According to r²SCAN+rVV10, a top Ga atom (originally bonded to 6 F) carrying 3 C2H5 (the surface has 3 F fewer) on GaF3(01-12) (6-fold coordinated site) (2.01 nm² cell) (remark: a state may be metastable) has a Bader charge of the Ga atom of 1.39 e, a total Bader charge of the ligands of -0.80 e, an outward displacement of the Ga atom of 2.68 Å, a length of the Ga atom's shortest bond to the surface of 2.01 Å and a number of the Ga atom's remaining bonds to the surface of 1.
According to r²SCAN+rVV10, a top Ga atom (originally bonded to 3 O) carrying 1 dmae (the surface has 1 H on its O atoms; dmae = 2-dimethylaminoethoxide) on clean β-Ga2O3(010) (1.37 nm² cell) (remark: the surface is metastable, as it has a lower form) has a Bader charge of the Ga atom of 1.89 e, a total Bader charge of the ligands of -0.49 e, an outward displacement of the Ga atom of 0.28 Å, a length of the Ga atom's shortest bond to the surface of 1.81 Å and a number of the Ga atom's remaining bonds to the surface of 2.
At the r²SCAN level, Ga at the Zr position (GaZr) in ZrPbO3 (Pbam) (remark: this charge state isn't settled) shows a Bader charge of the Ga atom (defect charge +1) of 1.99 e and a Bader charge of the Ga atom (defect charge -1) of 1.99 e.